With HSE06 ΔSCF on r²SCAN geometries, we obtain for Mg on Al's site next to a vacancy of O in rhombohedral LaAlO3 (R-3c) (charge -1, atom: Mg with 5 O at 1.98 to 2.01 Å, part of the defect) (remark: such values missed their lab check, which had only other elements; the frozen core may make Mg's shifts 10 to 20% too large) a Mg 2p binding energy minus that of magnesium substituting for aluminum in charge state -1 of -0.12 eV. With r²SCAN with a full core hole, we obtain for an O atom (neighbours Ga at 1.82 Å (which has 4 O), Ga at 1.92 Å (5 O), Ga at 1.94 Å (4 O); 2.7 Å from the defect) at an O vacancy (charge 0; the missing O was bonded to 2 Ga and 1 Zn; nearest metals Zn at 1.5 Å, Ga at 1.6 Å, Ga at 1.8 Å, Ga at 3.1 Å and Ga at 3.3 Å) in amorphous ternary oxide containing gallium and zinc in a mole ratio of 2 to 1 (broadening of 1 eV, energy axis shifted so the ZnO peak matches experiment) (remark: not checked against measurements; a learned potential made the glass) an O K-edge XANES peak height (absolute cross section, peak 1 of 2) of 1.27 Mb and a σ$_{peak}$ (O K-edge, 2nd of 2 peaks) of 0.84 Mb. Calculations on a (V_S + 2H) defect near the interface of amorphous SiO$_2$ with a MoS$_2$ monolayer (interface 1, 1.5 Å deep in the monolayer MoS$_2$) with HSE06+D3(BJ) (remark: one site in one model) yield a net spin moment of the cell at charge +2 of 0.00 μ_B. Calculations on a Si dangling bond (backed by two Si and one Ge, a centre of the Pb family) with added Cl near the interface of SiO2 on Si0.5Ge0.5(001) strained to Si (0.9 Å into the Si0.5Ge0.5 from interface 1) with HSE (remark: one site in one model; shallow levels aren't counted; a lower structure may be missing) yield a stable charge state across the Si$_{0.5}$Ge$_{0.5}$ band gap of 0.00 e. Calculations on the 60 Ga atoms in amorphous ternary oxide containing indium and gallium in a mole ratio of 1 to 5 (pristine structure from quench run 8) with HSE06 on r²SCAN geometries (remark: such values missed their lab check; a learned potential made the glass) yield a mean absolute C_Q(⁷¹Ga) (all sites) of 17.1 MHz, a mean absolute ⁷¹Ga C_Q of the 34 GaO4 sites of 18.7 MHz, a mean absolute ⁷¹Ga C_Q of the 23 GaO5 sites of 15.1 MHz and a mean absolute ⁷¹Ga C_Q of the 3 GaO6 sites of 15.4 MHz. With PBEsol ΔSCF on HSE06 geometries, we obtain for an O atom (bonded to 2 Si at 1.59 to 1.60 Å with an angle of 138°; 4.8 Å from the defect's centre; 5.1 Å into the amorphous SiO2 from the interface at the Si face (0001) of 4H-SiC) at an O vacancy (charge 0; 2.3 Å into the amorphous SiO2 from the interface at the C face (000-1) of 4H-SiC) in a stack of nitrided SiO$_2$ layer on the basal faces of 4H-SiC (remark: atoms' shifts narrowly missed their lab check; one small model of the interface) an O 1s core-level shift relative to the same atom in the defect-free structure of -0.01 eV, an initial-state contribution to the O 1s core-level shift relative to the same atom without the defect of 0.02 eV and a final-state (screening) contribution to the O 1s binding energy shift relative to the same atom in the defect-free structure of -0.03 eV. With HSE06 (relaxed in HSE06), we obtain for a doubly H-occupied O vacancy in amorphous indium gallium zinc oxide (In:Ga:Zn = 1:1:4) (remark: a learned potential made the glass; not checked against measurements) a site-to-site variation (1σ) in the lowest single-hop activation barrier for 2 metal–H → metal–H + hydroxyl with net charge 0 of 0.25 eV. Calculations on Cl(ads) on Al$_3$Ti(110) (Al termination, C precoverage 10.7 nm⁻²) (simulation cell of 1.4 nm² in the surface plane) with rev-vdW-DF2 (remark: the surface itself rearranges; the layer rearranges into a lower form than its reference; the layer has a lower arrangement that the search missed; may include a further rebuilding of the surface) yield an adsorbate-induced work function change of 0.02 eV and a highest harmonic vibrational frequency of the adsorbate of 253 cm^-1. With r²SCAN molecular dynamics, we obtain for one impact of a neutral 50 eV Ar atom on Si(100)-(2×1):F with one F per dimer Si atom (at normal incidence onto a 0 K slab, aimed 0.1 Å from the highest Si, flight line 0.59 Å from F (1.5 Å above the top) and 0.10 Å from Si (at the top), depth below the top host atom, heights above it negative) (remark: one trajectory, not a mean) a depth of the projectile at t = 0.8 fs of -4.69 Å, a depth of the projectile at t = 5 fs of -4.04 Å, a depth of the projectile at t = 9.2 fs of -3.39 Å, a depth of the projectile at t = 13.6 fs of -2.75 Å, a depth of the projectile at t = 16.7 fs of -2.37 Å and a depth of the projectile at t = 19.1 fs of -2.14 Å. With ωB97M-V//ωB97X-D3(BJ), we obtain for an intermediate in the gas-phase ligand-exchange reaction Mo(CH$_2$CHCH$_2$)$_4$ + BH$_3$ → MoH(CH$_2$CHCH$_2$)$_3$ + BH$_2$CH$_2$CHCH$_2$ (singlet spin state, old bonds retained alongside the new) (remark: not checked against measurements) a ΔH_298 with respect to the isolated reactants of -76.8 kJ mol⁻¹. Calculations on a surface F atom (bonded to Hf; 0.5 Å below the adsorbate-free surface's top heavy atom) beside intact adsorbed SiH2(NHtBu)2 on surface-fluorinated ($\bar{1}$11)-oriented monoclinic HfO$_2$ (fluorine areal density 18.3 nm⁻²) (surface coverage 0.76 nm⁻²) with r²SCAN on r²SCAN+rVV10 geometries (remark: the surface is metastable, as it has a lower form; a bond of the surface opens) yield a Q$_{Bader}$ of F (ground state) of -0.68 e and a Bader charge on F in the core-hole state, including the charge of the hole of 0.04 e. Calculations on a beryllium–gallium defect pair (BeSi–GaSi) in 4H-SiC (most stable configuration of each charge state) with DD-r²SCAN (remark: the spin is unsure; not checked against measurements) yield a relaxation volume of the defect with charge 0 of 3.7 Å3, a slope of the defect formation energy versus biaxial strain in the (001) plane (tensile positive) for charge state 0 of -15 meV/%, a minimum ∂E$_{form}$/∂ε over orientations, uniaxial tension along [100] with lateral relaxation, charge state 0 of -54 meV/% and a strain sensitivity of the defect formation energy under [100] uniaxial tensile stress, signed maximum over orientations (q = 0) of 78 meV/%. With G0W0@ωB97X-D3(BJ)//ωB97X-D3(BJ), we obtain for gaseous Se(SH)2 (name: bis(sulfanyl)selenium) (remark: not checked against measurements) an ionization energy of occupied level 8, counted from the highest, degenerate levels grouped of 20.1 eV, an ionization energy of occupied level 9, counted from the highest, degenerate levels grouped of 23.0 eV and an ionization energy of occupied level 10, counted from the highest, degenerate levels grouped of 24.9 eV. With HISS, we obtain for interstitial hydrogen in amorphous indium silicon zinc oxide (In:Si:Zn = 3:1:2) (number of atoms: 145, sample index: 1, Fermi level: CBM, reference: ½H$_2$) (remark: a learned potential made the glass; not checked against measurements; includes a lasting rearrangement of the glass) a lowest formation energy over all sites for a hydroxyl next to two trapped electrons at charge -1 of 0.09 eV. Calculations on tin-doped ZrO$_2$, antipolar orthorhombic phase (Pbca), dopant concentration 6.25% of cation sites (film constrained in plane to the (001) net of the polar phase, biaxially strained by +2%, own lowest-energy orientation, alloy modeled by one Zr$_{30}$Sn$_2$O$_{64}$ SQS) with GGA-PBEsol (remark: not checked against measurements) yield an energy difference from the polar Pca2_1 film, E − E$_{film}$(Pca2_1) of -10.2 meV per formula unit. With r²SCAN molecular dynamics, we obtain for the recoil ejection of Ni from the surface of uncovered Ni(110) substrate (kick along the outward normal to the outermost Ni, 7 Ni-Ni bonds to the surface, 0.68 nm² cell at 0 K) (remark: this method missed its lab check on differences between elements' cohesive energies; may be off, as the trajectory didn't conserve energy well; from the kinematics of one elastic head-on hit from behind, so not a sputtering threshold) a lowest helium ion kinetic energy that can impart the threshold recoil of 22.8 eV, a lowest neon ion kinetic energy that can impart the threshold recoil of 7.14 eV, a lowest argon ion kinetic energy that can impart the threshold recoil of 5.64 eV, a lowest krypton ion kinetic energy that can impart the threshold recoil of 5.61 eV, a lowest xenon ion kinetic energy that can impart the threshold recoil of 6.37 eV and a threshold incident electron energy E$_{th}$ for knock-on ejection of 129 keV. With harmonic transition-state theory on RPBE//rev-vdW-DF2, we obtain for H transfer from adsorbed CH$_3$CH$_2$OH to the surface, leaving adsorbed CH$_2$CH$_2$OH, on Ir(111) already bearing 1.9 MeCp ligands per square nanometer (simulation cell of 1.61 nm² in the surface plane) (remark: the reactant is unbound in this method, so this means little) a base-10 logarithm of the forward reaction rate constant in s⁻¹ at 200 °C of 0.4, a base-10 logarithm of the forward reaction rate constant in s⁻¹ at 300 °C of 2.4 and a base-10 logarithm of the forward reaction rate constant in s⁻¹ at 400 °C of 3.8. Calculations on an O atom (bonded to 2 In and 1 Ga; 3.02 Å from the defect) at interstitial H (charge -1; as H on metal; nearest metals Ga at 1.9 Å, In at 1.9 Å, Ga at 3.0 Å, Ga at 3.2 Å and Ga at 3.3 Å) in amorphous In-Ga-Zn-O (In:Ga:Zn = 2:3:1) with r²SCAN (remark: not checked against measurements; a learned potential made the glass; usually not the lowest form at this charge; without the cell's charged background, about 0.2 eV higher per unit of positive charge; with the core hole its sign may differ) yield an initial-state oxygen 1s core-electron binding energy minus its mean value in the film without defects of -0.35 eV and an initial-state O 1s core-level binding energy shift relative to the same atom in the defect-free structure of -0.26 eV. With rev-vdW-DF2//r²SCAN+rVV10, we obtain for the reaction SiH4 → SiH3* + H* (dissociative adsorption) on Ta(110) surface, no adsorbates or surface termination groups (1.23 nm² slab cell) (remark: not checked against measurements; other bonds change too) a reaction energy with the separated reactants as the zero of energy, to the product of -3.67 eV. With r²SCAN on HSE06 geometries, we obtain for S on P's site next to a vacancy of In in zinc-blende InP (F-43m) (charge 0, spin 1, about Cs symmetry, nucleus: P with 3 In at 2.55 to 2.56 Å, with the most spin, mean of 2 alike) (remark: the ground state is unsure; the isotropic part lacks core polarization) an isotropic ³¹P hyperfine coupling constant of 176 MHz and an axial hyperfine parameter b of phosphorus-31 (with A∥ = a + 2b) of 113 MHz. With PBEsol on HSE06 geometries, we obtain for a gallium–yttrium defect pair (GaAl–YAl) in α-Al$_2$O$_3$ (#167) (charge -1, spin 1/2, about C1 symmetry, nucleus: Y with 6 O at 2.03 to 2.34 Å, part of the defect, 2.75 Å from the atom with the most spin) (remark: this charge is never the stable one; the isotropic part lacks core polarization) an isotropic HFCC of ⁸⁹Y of -17.9 MHz and a ⁸⁹Y dipolar hyperfine coupling constant T (A∥ = A$_{iso}$ + 2T) of -1.69 MHz. With r²SCAN+rVV10//rev-vdW-DF2, we obtain for the reaction Ta(N(CH3)2)5(g) + (CH3)3CNH2(g) → TaN(s) + CH3C(CH2)CH3(g) + 5/2 C2H2(g) + 5 HCN(g) + 23/2 H2(g) (remark: this method missed its lab check, putting depositions too far uphill) an electronic energy change of the reaction, ΔE of 19.48 eV, a Gibbs reaction energy at 200 °C, all gases at 1 bar each of 4.39 eV, a Gibbs reaction energy at 300 °C, all gases at 1 bar each of 1.88 eV and a Gibbs reaction energy at 400 °C, all gases at 1 bar each of -0.66 eV. Calculations on OH adsorbed on AlN(10$\bar{1}$0) with one NH$_2$ on each top Al and one H on each top N (adsorbed as the whole molecule, 1.08 per square nanometre) with r²SCAN+rVV10 yield a minimum H-bond length, surface N-H···O (H···acceptor distance) of 1.66 Å and a largest-magnitude change in O-H bond length on adsorption (signed) of -0.013 Å. With HSE, we obtain for a cadmium–vacancy defect pair (CdGa–VN) in hexagonal GaN (charge +1, spin 1/2, about Cs symmetry, nucleus: Ga with 4 N at 1.93 to 1.98 Å, 5.45 Å from the atom with the most spin, mean of 2 alike) (remark: this charge is never the stable one; rough, as it's sensitive to the k-mesh; the isotropic part lacks core polarization) a gallium-69 contact hyperfine constant of 17.6 MHz and an anisotropic part (A∥ − a$_{iso}$)/2 of the ⁶⁹Ga hyperfine interaction of 1.71 MHz. With HSE, we obtain for Hf-site In near the a-HfO$_2$/a-InGaZn$_4$O$_7$ interface (6-coordinated site (all O) in amorphous HfO$_2$, 1.1 Å away from interface 2) (remark: one site in one model) a net spin moment of the cell at charge -1 of 0.00 μ_B, a shortest bond length of the In atom, to O, charge state -1 of 2.030 Å and a Q(In) from IAO analysis, charge state -1 of 1.11 e. Calculations on gaseous Se(NMe2)(OH) (name: (dimethylamido)(hydroxo)selenium) with G0W0@ωB97X-D3(BJ)//ωB97X-D3(BJ) (remark: not checked against measurements) yield an ionization energy of occupied level 13, counted from the highest, degenerate levels grouped of 22.7 eV, an ionization energy of occupied level 14, counted from the highest, degenerate levels grouped of 23.3 eV, an ionization energy of occupied level 15, counted from the highest, degenerate levels grouped of 28.4 eV and an ionization energy of occupied level 16, counted from the highest, degenerate levels grouped of 31.0 eV. With ωB97M-V/SMD//B3LYP-D4, we obtain for the aqueous oxidation of the Ge-H bond of Ge(GeH3)3-H (a cluster model of germanium) by H2O2 with F⁻ (3 further explicit waters, etchant at 1 mol/L, its parts already together, one-step oxidation) (remark: this method missed its lab check; probably too high, as this functional overestimates saddles with a long O-O bond) a G$_{TS}$ − G$_{reactants}$ (separated reactants) for forming Ge-O and H-O, breaking Ge-H and O-O and transferring H, at 25 °C of 156.4 kJ mol⁻¹. With RPBE-D3//r²SCAN+rVV10, we obtain for AlMe2(OiPr) adsorbed on hydroxylated bixbyite In2O3(111), with 3.4 bridging OH per nm² (adsorbed as the whole molecule, 0.56 per square nanometre) (remark: not checked against measurements; counts from the monomer, though the vapour can be largely dimers) an E$_{ads}$ (negative for stable adsorption) of -2.38 eV. Calculations on the iridium interstitial (Ir$_\text{i}$) in β-Si$_3$N$_4$ (charge 0, spin 1/2, about C1 symmetry, nucleus: Si with 4 N at 1.73 to 1.75 Å, 3.18 Å from the atom with the most spin) with DD-PBE0 on HSE06 geometries (remark: the isotropic part lacks core polarization) yield a ²⁹Si isotropic hf coupling (A$_{xx}$ + A$_{yy}$ + A$_{zz}$)/3 of 1.83 MHz and a ²⁹Si anisotropic HFCC A$_{aniso}$ (A∥ = A$_{iso}$ + 2A_aniso) of -0.47 MHz. With harmonic transition-state theory on r²SCAN+rVV10//rev-vdW-DF2, we obtain for H$_2$O* → OH* + H* on Ru(0001) at a DMBD precoverage of 1.3 nm⁻² (1.59 nm² cell, dmbd: 2,3-dimethylbutadiene) (remark: the same calculation in rev-vdW-DF2 missed its lab check on clean surfaces' barriers; any barrier to entering the layer is left out) a log10(reaction probability per collision from the gas) at 300 °C, site blocking by the layer ignored of -1.9. With r²SCAN (VASP), we obtain for Zr on Au's site at the coherent twin boundary on (111) in Au (Fm-3m) a Bader charge on Zr at the site closest to the fault plane of 1.9 e, a d$_{min}$(Zr–Au) at the site closest to the fault plane of 2.906 Å, an off-center displacement of Zr at the site closest to the fault plane of 0.00 Å, a Bader charge on Zr in the bulk-like region far from the fault of 1.9 e, a distance from Zr to its nearest Au neighbor in the bulk-like region far from the fault of 2.905 Å and an off-center displacement of Zr far from the fault of 0.00 Å. Calculations on an O atom (bonded to 3 In and 1 Zn at 2.05 to 2.23 Å) (the higher in coupling of 2 such) in amorphous ternary oxide containing indium and zinc in a mole ratio of 5 to 1 (pristine structure from quench run 7) with HSE06 on r²SCAN geometries (remark: such values missed their lab check; a learned potential made the glass) yield a ¹⁷O C_Q of -1.88 MHz.